DFT results

r2SCAN ΔSCF gives a Ga atom (neighbours O at 1.87, 1.88, 1.89 and 2.09 Å; H at 1.63 Å; nearest metal Ga at 2.65 Å; 1.63 Å from the defect) at an O vacancy holding one H (charge -1; as H on metal; the missing O was bonded to 2 Ga and 2 Zn; nearest metals Zn at 1.6 Å, Ga at 1.8 Å, Ga at 2.1 Å, Zn at 2.2 Å and Ga at 3.2 Å) in a-GaZnO (Ga:Zn = 5:1) (remark: not checked against measurements; a learned potential made the glass; metals trap two of the electrons; without the cell's charged background, about 0.2 eV higher per unit of positive charge) a Ga 2p BE shift vs. mean Ga BE of the defect-free film of -0.34 eV.

r2SCAN predicts that an O vacancy with added H and OH near the interface of SiO2 on Si(001) (model 3) (1.8 angstroms inside the SiO<sub>2</sub> (amorphous) from interface 1) (remark: one site in one model; its depth differs with its charge; this method missed its lab check) has an O-H bond length, charge state 0 of 0.966 Å, a harmonic O-H stretch wavenumber, charge state 0 of 3697 cm⁻¹, an anharmonic O-H stretch wavenumber, charge state 0 of 3487 cm⁻¹, a harmonic ω(O-D) at charge state 0 of 2691 cm⁻¹ and an anharmonically corrected O-D stretch wavenumber for charge state 0 of 2580 cm⁻¹.

r2SCAN predicts that platinum in place of an hafnium atom in amorphous Hf<sub>41</sub>Si<sub>11</sub>N<sub>48</sub> (mean across local environments, one per site) (remark: not checked against measurements; a learned potential made the glass; some hops differ from the host atom's; some hops don't start from their lowest state; some hops end in hardly any well; sites were chosen for an easy hop of the host's atom) has a ΔQ relative to Hf self-diffusion (ΔE<sub>m</sub> − E<sub>b</sub>, vacancy mechanism, E<sub>b</sub> > 0 for attraction) of -0.01 eV.

transition-state theory on r2SCAN+rVV10 gives a single Al adatom at an A step (with a square microfacet) of Zn(0001) (remark: this method missed its lab check on barriers; the search for paths was incomplete; the adatom is metastable, as it's lower once it enters or rearranges the surface; a saddle lies slightly off the traced path; only a scale, as the barrier is under 3 kT) a k<sub>hop</sub>,down per path (T = 400 °C) of 1.9e+11 s⁻¹.

ωB97M-V/SMD//B3LYP-D4 predicts that the aqueous-phase reaction of H<sub>2</sub>O<sub>2</sub> with the germanium silicate model cluster GeF<sub>3</sub>–OSi(OH)<sub>3</sub> that breaks the Ge–O bond but preserves the O–O bond (associative pathway, 3 additional explicit waters, etchant concentration 1 mol/L) (remark: this method missed its lab check; no saddle was found, so a constrained structure stands in for it) has an electronic energy of the first transition state (Ge-O bond formation) relative to the separated reactants of -45.8 kJ/mol.

r2SCAN gives a freestanding 1.12-nm-thick (110)-oriented thin film of W (wolfram) in Im-3m, no. 229 (slab of 5 atomic layers, ordered H adlayer (7 atoms/nm²) on the top surface) a H height above the topmost atom of the film of 1.06 Å and a d<sub>min</sub>(H_ads–W) of 1.92 Å.

r2SCAN+rVV10 predicts that a Br atom (bonded to Hf of the surface) of reacted HBr (split into Br (on Hf) and H (on O)) on non-crystalline HfO<sub>2</sub> carrying 6.7 fluorine atoms per nm² of surface (coverage = 0.84/nm2) (remark: one small patch, and a learned potential made the glass; the surface is metastable, as it has a lower form; other products may be lower) has an adsorbate–substrate bond distance d(Br–Hf) of 2.62 Å and a height above the topmost non-hydrogen atom of the adsorbate-free surface of -1.1 Å.

r2SCAN on HSE06 geometries predicts that a nitrogen dopant on an oxygen site paired with a nitrogen dopant on an oxygen site (N<sub>O</sub>–N<sub>O</sub>) in hexagonal lanthanum(III) oxide in P-3m1, no. 164 (charge -1, spin 1/2, on the O site with 6 La at a mean 2.73 Å and the O site with 4 La at a mean 2.39 Å, about Cs symmetry, nucleus: N with 4 La at 2.34 to 2.39 Å, part of the defect, 3.12 Å from the atom with the most spin) (remark: this charge is never the stable one) has a quadrupolar coupling constant C<sub>Q</sub> for nitrogen-14 of 0.82 MHz and a Voronoi atomic spin population ρ of 0.069 electrons.